formula; space group; functional; remark; bulk over shear modulus; longitudinal sound speed [km/s]; transverse sound speed [km/s]; mean sound speed [km/s]; Debye temperature [K]; minimum lattice thermal conductivity [W/(m K)]
Ba2 Ge2 Ir1 Ru1; P4̄m2; r2SCAN+rVV10; metallic, and in good metals electrons carry most of the heat; 1.43; 2.92; 1.76; 1.94; 196; 0.41
Be13 Zr1; Fm3̄c; r²SCAN; metallic, and in good metals electrons carry most of the heat; 0.90; 10.6; 7.12; 7.78; 1117; 3.2
Ag4 Au1; C2/m; r²SCAN; metallic, and in good metals electrons carry most of the heat; 3.69; 3.56; 1.59; 1.79; 206; 0.56
V12MnSi3; Pmmm; r²SCAN; metallic, and in good metals electrons carry most of the heat; 1.85; 7.22; 4.04; 4.50; 573; 1.6